cubic GdPd₃ (Pm3̄m, no. 221), 155Gd Mössbauer spectrum | r2SCAN | Gd IS (vs. SmPd₃ source) 0.07 mm/s | Gd Mössbauer quadrupole coupling constant e²qQ 0.00 mm/s